When CaRuO4 (space group I41/amd) is calculated with PBEsol, the hole mass (harmonic mean over directions) is 3.001 m_e and the largest spin moment on one atom is 0.976 μB.

We ran SCAN+rVV10 on SrMnSO6 (space group P312) and found that its hole mass (harmonic mean over directions) is 2.211 m_e and its largest spin moment on one atom is 2.679 μB.

We ran HSE06+D3(BJ) on C5H5Cl3Ti (space group #11) (at 2 GPa) (remark: doubtful) and found that its hole mass (harmonic mean over directions) is 3.392 m_e.

We ran AK13 on Cr2GaNaO8 (space group #12) (remark: doubtful) and found that its hole mass (harmonic mean over directions) is 2.662 m_e.